Q: What does mBJ give for Ga1 In1 N4 Sc2 (Pm)?
A: The computed E_g is 2.61 eV.